{"compound": "AlGa5Sb6", "space_group": "Pmm2", "method": "PBEsol", "calculated smallest direct gap [eV]": 0.200}